the aqueous equilibrium [WO(OH)2(H2O)3]⁺ ⇌ [WO(OH)3(H2O)2] + H⁺ | PBE0-D3(BJ)/SMD//B3LYP-D4 with no outer waters and a literature proton hydration energy (remark: the same calculation in ωB97M-V/SMD missed its lab check; the method's mean absolute error on like measurements is 4.1 log units) | acid dissociation constant (pKa) at 25 °C 0.2
ionization of [Au(OH)₃(H₂O)] in water to its conjugate base [Au(OH)₄]⁻ and H⁺ | r2SCAN-D4/SMD//B3LYP-D4 with 12 explicit outer waters (remark: the same calculation in ωB97M-V/SMD missed its lab check; the method's mean absolute error on like measurements is 2.6 log units) | acid dissociation constant (pKa) at 25 °C 2.6